DFT results

Formula	Symmetry	Case	Method	Remark	Isotropic ¹⁷O hyperfine coupling a [MHz]	Axial ¹⁷O hyperfine coupling b (A∥ = a + 2b) [MHz]	Quadrupole coupling eQVzz/h of ¹⁷O [MHz]	Net spin on the atom (in its Voronoi cell) [electrons]
quartz (silica)	P3_221, no. 154	B–N complex (B_Si–N_O), charge 0, spin 1, about C1 symmetry, nucleus: O with 1 B at 1.42 Å and 1 Si at 1.60 Å, 2.43 Å from the atom with the most spin	DD-PBE0 on HSE06 geometries	the ground state is unsure; HSE06, which gave the structure, may spread the hole too far	-5.15	-2.23	-6.32	0.023